[PET-OMat-S (machine-learned potential)] Hf2RuN3 [No. 139]: V/N = 11.2 Å³/atom
[PET-OMAD-S (machine-learned potential)] CaZn2BiSb [No. 47]: ΔE_f = -0.04 eV atom⁻¹